Simulation summary

- Sn-for-Cu substitution in amorphous Cu50Ta50, unweighted average over sites: r²SCAN (remark: this method missed its lab check; a learned potential made the glass; only 1 site gave a value; sites were chosen for an easy hop of the host's atom) vacancy-assisted diffusion activation energy measured from the Cu self-diffusion value (difference of migration barriers, less the binding to the vacancy) -0.15 eV
- Mo-for-Cu substitution in amorphous Cu50Ta50, unweighted average over sites: PBEsol on r2SCAN geometries (remark: the same calculation in r2SCAN missed its lab check; a learned potential made the glass; only 1 site gave a value; sites were chosen for an easy hop of the host's atom) vacancy-assisted diffusion activation energy measured from the Cu self-diffusion value (difference of migration barriers, less the binding to the vacancy) 0.04 eV
- Ir on Cu's site in amorphous Cu50Ta50, mean over sites: RPBE on r2SCAN geometries (remark: the same calculation in r2SCAN missed its lab check; a learned potential made the glass; only 2 sites gave a value; sites were chosen for an easy hop of the host's atom) vacancy-assisted diffusion activation energy measured from the Cu self-diffusion value (difference of migration barriers, less the binding to the vacancy) 0.16 eV
- Al-for-Cu substitution in amorphous Cu50Zr50, unweighted average over sites: r²SCAN (remark: this method missed its lab check; a learned potential made the glass; some hops end in hardly any well; only 1 site gave a value; sites were chosen for an easy hop of the host's atom) vacancy-assisted diffusion activation energy measured from the Cu self-diffusion value (difference of migration barriers, less the binding to the vacancy) -0.40 eV
- Ag-for-Cu substitution in amorphous Cu50Zr50, unweighted average over sites: RPBE on r2SCAN geometries (remark: the same calculation in r2SCAN missed its lab check; a learned potential made the glass; only 1 site gave a value; sites were chosen for an easy hop of the host's atom) vacancy-assisted diffusion activation energy measured from the Cu self-diffusion value (difference of migration barriers, less the binding to the vacancy) -0.23 eV
- Au-for-Cu substitution in amorphous Cu50Ta50, unweighted average over sites: PBEsol on r2SCAN geometries (remark: the same calculation in r2SCAN missed its lab check; a learned potential made the glass; only 2 sites gave a value; sites were chosen for an easy hop of the host's atom) vacancy-assisted diffusion activation energy measured from the Cu self-diffusion value (difference of migration barriers, less the binding to the vacancy) -0.27 eV
- Ti on Cu's site in amorphous Cu50Ta50, mean over sites: RPBE on r2SCAN geometries (remark: the same calculation in r2SCAN missed its lab check; a learned potential made the glass; only 1 site gave a value; sites were chosen for an easy hop of the host's atom) vacancy-assisted diffusion activation energy measured from the Cu self-diffusion value (difference of migration barriers, less the binding to the vacancy) -0.31 eV